First-principles data

Formula	Space group	System	expt.	Functional	Remark	Result
monoclinic palladium(II) bromide	No. 15	under +1.2% shear between [001] and [010]	-	PBE+D3(BJ)	-	theoretical energy gap 0.5 eV
monoclinic ordered Ga0.5In1.5O3	No. 6	under uniaxial strain of +2% in the [100] direction	-	DFT (PBEsol)	-	cell volume per atom 13 Å3/atom
hexagonal niobium nitride	No. 194	in the MoN lattice	unstrained NbN (δ, cubic, Fm-3m): band gap 0 eV (a metal, no gap)	r2SCAN+rVV10	-	theoretical energy gap 0.0 eV
trigonal InGaAlP3	No. 156	(0001) plane strained biaxially by +3%	-	GFN1-xTB (tight binding)	-	strain energy 17.04 meV per atom; avg. in-plane stress (+ = tension) 3.797 GPa
orthorhombic CaMgAsBr	No. 25	-	-	DFT (PBEsol)	-	harmonic average of the effective mass of holes over crystal directions 1.900 m0; shear modulus (VRH average) 4.69 GPa; E_Hill 13.13 GPa; Poisson's ratio from the Hill-averaged bulk and shear moduli 0.399; longitudinal sound velocity v_l (polycrystalline) 3.110 km s⁻¹
monoclinic VAl2P3O12	No. 5	-	-	DFT (r2SCAN)	-	net magnetic moment μ 0.1 μB per atom
hexagonal Pd2Ge	No. 189	-	-	PET-OMAD-S (machine-learned potential)	-	cell volume per atom 15 Å3/atom
tetragonal Ga2MoO6	No. 136	-	-	DFT (r2SCAN)	-	theoretical E_g (direct) 1.007 eV
CoNi4Si10	I4/m	at 2.5 GPa	-	DFT-LDA	-	density of electronic states g(E) within roughly 0.4 eV on either side of the Fermi level 0.222 states/eV per atom
TaAlCo6	P-6m2	-	-	MS2	-	net magnetic moment μ 0.8 μB per atom
trigonal WNbAl10	No. 149	-	-	rev-vdW-DF2	doubtful	density of electronic states g(E) within roughly 0.4 eV on either side of the Fermi level 0.294 states/eV per atom
tetragonal ordered Na0.5Li0.5Cl	No. 123	-	-	GW (G0W0 from PBE)	-	theoretical E_g (direct) 8.241 eV